Formula & Case & Functional & Result \\
\hline
wurtzite AlN:Si with 12.5% cation-site substitution and 4.17% of cation sites vacant for charge compensation & stress-free, one quasi-random Al40Si6N48 cell & r2SCAN+rVV10 & mean Born effective charge of Al (perpendicular to c) 2.56 e; mean Born effective charge of Al (along c) 2.71 e; mean Born effective charge of Si (perpendicular to c) 3.07 e; mean Born effective charge of Si (along c) 3.17 e; mean Born effective charge of N (perpendicular to c) -2.51 e; mean Born effective charge of N (along c) -2.66 e \\
polar orthorhombic Hf$_{0.5}$Zr$_{0.5}$O$_{2}$ (space group Pca2_1) with 12.5% of the cations replaced by Al and 12.5% by Ta & stress-free, one quasi-random Hf12Zr12Al4Ta4O64 cell & r2SCAN+rVV10 & mean Born effective charge of Al 3.38 e; mean Born effective charge of Hf 5.25 e; mean Born effective charge of Zr 5.29 e; mean Born effective charge of Ta 6.15 e; mean Born effective charge of O -2.57 e \\
polar orthorhombic ZrO$_{2}$ (space group Pca2_1) with 6.25% of the cations replaced by Al and 6.25% by Ta & (001) film at -2% biaxial strain, one quasi-random Zr28Al2Ta2O64 cell & r2SCAN+rVV10 & mean Born effective charge of Al 3.45 e; mean Born effective charge of Zr 5.36 e; mean Born effective charge of Ta 6.20 e; mean Born effective charge of O -2.65 e \\
wurtzite-type AlN with magnesium substituted on 8.33% and titanium on 8.33% of the cation sites & (0001) film at +2% biaxial strain, one quasi-random Al40Mg4Ti4N48 cell & r2SCAN+rVV10 & mean Born effective charge of Al (perpendicular to c) 2.59 e; mean Born effective charge of Al (along c) 2.78 e; mean Born effective charge of Mg (perpendicular to c) 1.82 e; mean Born effective charge of Mg (along c) 2.15 e; mean Born effective charge of Ti (perpendicular to c) 3.40 e; mean Born effective charge of Ti (along c) 3.95 e \\